Calculations on an O atom (bonded to 3 In and 1 Zn; 3.07 Å from the defect) at an O vacancy holding two H (charge 0; as two H on metals; the missing O was bonded to 3 In; nearest metals In at 1.8 Å, In at 2.3 Å, In at 2.4 Å, In at 3.1 Å and In at 3.3 Å) in amorphous ternary oxide containing indium and zinc in a mole ratio of 5 to 1 with r²SCAN (remark: not checked against measurements; a learned potential made the glass; with the core hole its sign may differ) yield an initial-state O 1s core-level binding energy shift relative to the O average in the defect-free film of 0.45 eV and an initial-state O 1s core-level shift (CLS) from the same atom's binding energy in the pristine structure of 0.13 eV.
Calculations on a defect pair of a F-on-O substitution and a W-on-Hf substitution in hafnium zirconate (No. 7) (polar orthorhombic phase, Hf and Zr in alternate (001) planes, charge 0, spin 3/2, on the O site with 2 Hf and 1 Zr at a mean 2.11 Å, about C1 symmetry, nucleus: Zr with 7 O at 2.04 to 2.25 Å, 3.35 Å from the atom with the most spin) with DD-PBE0 on HSE06 geometries (remark: hardly checked against measurements for such a metal; the isotropic part lacks core polarization) yield a ⁹¹Zr anisotropic hyperfine coupling constant b (A∥ = a + 2b) of 0.31 MHz.
With r²SCAN+rVV10, we obtain for an uncharged 180° DW in SnS-type PbGeTe2 monolayer (top sublayer Ge/Te, bottom sublayer Pb/Te) (started on a row with an upper metal, two walls per 6 cells) (remark: not checked against measurements; the wall may be at a saddle, and functionals differ widely) a σ_DW (negative if stripe domains are more stable) of 53.20 meV/Å and a peak polar displacement between the walls normalised to that of the uniformly polarised layer of 1.15.
With r²SCAN+rVV10//rev-vdW-DF2, we obtain for H2 adsorbed on the H-precovered (13.8 nm⁻²), Al/Rh-terminated RhAl(110) surface (1.01 nm² of surface per periodic cell) (remark: a rough estimate, and no saddle) an E_pen through the adlayer (relative to the gas phase) of 0.12 eV.
With r²SCAN, we obtain for C on Al's site next to La on Al's site in α-Al2O3 (R-3c) (charge +1, C1 symmetry, local vibrational mode: the highest of 3) (remark: its lab check passed, but had no case like this) a harmonic vibrational frequency shift on substituting ¹³C for the defect's ¹²C of -42.0 cm⁻¹ and a ¹⁶O → ¹⁸O isotope shift of the harmonic frequency for an O atom 1.28 Å from the defect C atom of -12.9 cm⁻¹.
With LDA, we obtain for a bilayer of GaSe-type In2SeTe (Se-In-In-Te from the bottom) midway between AbbA BaaB and AbbA CbbC stacking (sites lettered from the bottom, anions in capitals) (remark: not checked against measurements) an E − E(AbbA BaaB) of 18.79 meV per unit cell, a distance from the top atomic plane of the lower layer to the bottom atomic plane of the upper layer of 3.137 angstrom and a potential step ΔV (upper minus lower vacuum) of 462.8 mV.
With r²SCAN+rVV10, we obtain for the band of the antisymmetric deformation of CH3 bonded to N (the lower in wavenumber of 2 such; 2 modes per cell) at the reacting site before the step NMe2* → NMe* + CH3* (earlier: NMe2 is adsorbed alone) on bare Ru(0001) (1.0 nm² cell) (remark: not checked against measurements) an IR intensity per cell with the field normal to the surface of 0.0 km/mol.
With ωB97M-V/SMD//B3LYP-D4, we obtain for the aqueous oxidation of the Si-As bond of SiH2(OH)-AsH2 (a cluster model of arsenic-doped silicon) by H2SO5 (3 further explicit waters, etchant at 1 mol/L, its parts already together, multistep oxidation) (remark: this method missed its lab check) a free energy of the pre-reaction complex with respect to the isolated reactants at 25 °C of 16.8 kJ mol⁻¹, a Gibbs energy of TS-1 relative to the free reactants, As-O forms and O-O breaks, at 25 °C of 89.3 kJ mol⁻¹, a Gibbs energy of the intermediate relative to the separated reactants (with the bond whole after the oxidant has split, 25 °C) of -264.5 kJ/mol, a ΔG of TS2 relative to the separated reactants (Si–O formation and Si–As cleavage, 25 °C) of -255.2 kJ mol⁻¹ and a G(product complex) − G(separated reactants) at 25 °C of -384.3 kJ mol⁻¹.
With HSE06, we obtain for Au on Si's site with added H near the interface of Si4O5N2 on Si(001) (3.4 Å into the Si from interface 1) (remark: one site in one model; one charge is only metastable; not checked against measurements) a thermodynamic transition level ε(-1/-2) relative to the Si valence band maximum of 1.22 eV.
Calculations on an O atom (bonded to 1 Ga and 3 Zn; to 1 Ga and 2 Zn without the defect; 3.13 Å from the defect) at an O vacancy with one H 2.3 Å away (charge -1; as H on metal; the missing O was bonded to 2 Ga and 1 Zn; the metals nearest to the vacant site are Ga at 1.6 Å, Ga at 1.8 Å, Zn at 2.5 Å, Zn at 2.9 Å and Zn at 3.3 Å) in amorphous Ga-Zn oxide (Ga:Zn = 1:5) with r²SCAN (remark: not checked against measurements; a learned potential made the glass; metals trap two of the electrons, and in HSE06 such forms are almost never as stable as charge +1; without the cell's charged background, about 0.2 eV higher per unit of positive charge; with the core hole its sign may differ) yield an initial-state O 1s core-level binding energy shift relative to the O average in the defect-free film of -0.19 eV and an initial-state O 1s core-level shift (CLS) from the same atom's binding energy in the pristine structure of 0.03 eV.
With PBEsol, we obtain for nickel (No. 225) (stretched along [100], otherwise unconstrained) (remark: past the first instability in PBEsol) a shortest Ni–Ni bond length at peak stress among bonds present in the unstrained crystal of 2.29 angstrom and a longest Ni–Ni bond length at peak stress (bonds as defined in the unstrained crystal) of 2.88 angstrom.
With ωB97M-V/SMD//B3LYP-D4, we obtain for the first transition state in the aqueous cleavage of the B-O bond of B(OH)2-OSi(OH)3 (a cluster model of borosilicate glass) by HF (1 further explicit water, etchant at 1 mol/L, associative path; at this point: B-F forms and H transfer) a Wiberg bond index of the B–O bond to the leaving group of 0.84, a central B atomic charge (IAO) of 0.94 e, a q_IAO(leaving O) of -0.90 e and a WBI of the forming B–F bond of 0.32.
Calculations on the gas-phase oxidative addition Ir(C2H4)Cp + HBr → IrH(C2H4)CpBr with ωB97X-D3(BJ) yield a 298 K reaction entropy at 1 bar of -151.8 J/(mol K) and a ZPE contribution to the enthalpy of reaction of 17.1 kJ mol⁻¹.
Calculations on the band of the O-H stretch of weakly hydrogen-bonded OH bonded to Si (6 modes per cell) at the reacting site after the step O-H* + MoO2Cl2 → O-MoO2Cl* + HCl on OH-functionalized 4H-SiC(0001) with one group per top-layer Si atom (cell covering 1.0 square nanometres) with r²SCAN+rVV10 (remark: an idealized termination; the product may have lower forms) yield an ω_harm (intensity-weighted mean) of 3701 cm⁻¹ and a harmonic band position after H → D exchange of 2694 cm⁻¹.
With RPBE//r²SCAN+rVV10, we obtain for the etch step (*Si)2(*SiCl)SnCl + Cl2(g) → (*Si)2SnCl2 + *SiCl2 (Cl2 breaking the Sn-Si dimer bond; Sn in place of the reacting Si atom) on Cl-terminated Si(100)-(2×1) (one Cl per dimer atom) (computational cell spanning 1.18 nm² in the surface plane) (remark: not checked against measurements; other bonds change too; the product isn't quite the equation's) an E(product) − E(separated reactants) of -0.56 eV.
Calculations on Cr on Ga's site in GaAlSb2 (P-4m2) (an ordered alloy) with r²SCAN+rVV10 with HSE06 band edges (remark: a further charge may be stable; a charge may not be stable; this method missed its lab check) yield a lowest stable net charge of -2 e.
Calculations on the gas-phase oxidative addition CuCp + SiH4 → CuH(SiH3)Cp with transition-state theory with Eckart tunneling on ωB97M-V//ωB97X-D3(BJ) (remark: this method missed its lab check on rates; part of the path wasn't followed, so the barrier may be higher; needs a change of spin, so may be far slower; may be far slower at low pressure; a path in another spin may be far faster) yield a decadic logarithm of the limiting high-pressure reaction probability per collision for the S = 1 pathway at 100 °C of -30.2, a decadic logarithm of the limiting high-pressure reaction probability per collision for the S = 1 pathway at 200 °C of -24.2, a decadic logarithm of the limiting high-pressure reaction probability per collision for the S = 1 pathway at 300 °C of -20.3 and a decadic logarithm of the limiting high-pressure reaction probability per collision for the S = 1 pathway at 400 °C of -17.5.
With DD-PBE0 on HSE06 geometries, we obtain for a defect pair of an In-on-Hf substitution and a Cu interstitial defect in baddeleyite-type hafnium(IV) oxide (charge +1, spin 1/2, about C1 symmetry, nucleus: Hf with 7 O at 2.04 to 2.25 Å, 3.78 Å from the atom with the most spin) (remark: hardly checked against measurements for such a metal; the isotropic part lacks core polarization) a Hf-177 isotropic HFCC of 3.07 MHz and a dipolar ¹⁷⁷Hf hyperfine coupling constant T (A∥ = a_iso + 2T) of 0.75 MHz.
With r²SCAN, we obtain for a Ga atom (neighbours O at 1.90, 1.91, 1.97 and 2.05 Å; H at 1.57 Å; nearest metal Ga at 3.04 Å; 1.57 Å from the defect) at interstitial H (charge -1; as H on metal; nearest metals Ga at 1.6 Å, Ga at 2.5 Å, Ga at 3.0 Å, Ga at 3.2 Å and Ga at 3.3 Å) in Ga2O3 (amorphous) (remark: not checked against measurements; a learned potential made the glass; usually not the lowest form at this charge; includes a lasting rearrangement of the glass; without the cell's charged background, about 0.2 eV higher per unit of positive charge; with the core hole its sign may differ) an initial-state Ga 1s core-level binding energy shift relative to the Ga average in the defect-free film of -0.55 eV and an initial-state Ga 1s core-level shift (CLS) from the same atom's binding energy in the pristine structure of -0.76 eV.
With optB88-vdW//rev-vdW-DF2, we obtain for the reaction Al(CH3CH(CH2)CH3)2(Me-amd)* → Al(CH3CH(CH2)CH3)(Me-amd)* + CH3CH(CH2)CH3* on Al-terminated Ni2Al3(10-11) (Me-amd: N,N'-dimethylacetamidinate) (remark: this method puts whole depositions too far uphill) a reaction energy for separately adsorbed reactants and products of -0.96 eV.
Calculations on a Cl atom (in Cl3Zr; bonded to Zr; one of 3 alike) of the adsorbed product of the step Si-H* + ZrCl4 → Si-ZrCl3* + HCl on Si0.5Ge0.5(100)-(2×1):H with one H per dimer atom (coverage = 0.82/nm2) with PBEsol ΔSCF on r²SCAN+rVV10 geometries (remark: not checked against measurements; one random arrangement of the alloy; the product may have lower forms) yield an E_B(Cl 2p3/2) − E_B(Cl 2p3/2, Cl bonded to Zr in ZrCl4 gas) of -2.07 eV.
Calculations on a defect pair of a C-on-N substitution and a N vacancy defect in beta-trisilicon tetranitride (No. 176) (3-fold Si-coordinated N site (mean distance 1.74 Å) and 3-fold Si-coordinated N site (mean distance 1.74 Å), total magnetic moment 0 μB for q = -2 and 1 μB for q = -3) with DD-r²SCAN (remark: the pair isn't bound at some charges; such values missed their lab check) yield an optical ionization energy (vertical) for electron detrapping from charge -3 of 1.76 eV and a vertical emission energy for radiative capture of a hole by the defect in charge state -3 of 5.19 eV.
Calculations on an In atom (neighbours O at 2.05, 2.13 and 2.16 Å; nearest metal Zn at 3.02 Å; 2.11 Å from the defect) with the most spin in its sphere at an O vacancy (charge +1; the missing O was bonded to 2 In and 1 Zn; nearest metals In at 2.1 Å, Zn at 2.4 Å, Zn at 2.8 Å, Zn at 3.7 Å and Ga at 4.0 Å) in reduced-density amorphous InGaZnO4 (ρ = 4.75 g cm⁻³) with LAK on r²SCAN geometries (remark: not checked against measurements; a learned potential made the glass; the isotropic part lacks core polarization; this form is never the stable one in HSE06) yield a ¹¹⁵In isotropic hyperfine coupling constant of 6931 MHz, a smallest-magnitude eigenvalue of the In-115 hyperfine matrix of 6831 MHz, a ¹¹⁵In HFCC (intermediate-magnitude principal component) of 6833 MHz and a ¹¹⁵In A-tensor principal value (largest by absolute value) of 7130 MHz.
Calculations on the overall reaction Ni(CH2CHCH2)2(g) + AlI3(g) + (5/2)H2(g) = NiAl(s) + 2CH3CHCH2(g) + 3HI(g) with rev-vdW-DF2 (remark: this method missed its lab check, putting depositions too far uphill) yield a reaction energy without zero-point or thermal corrections of -0.25 eV, a Gibbs reaction energy at 200 °C, all gases at 1 bar each of -0.71 eV, a Gibbs reaction energy at 300 °C, all gases at 1 bar each of -0.84 eV and a Gibbs reaction energy at 400 °C, all gases at 1 bar each of -0.95 eV.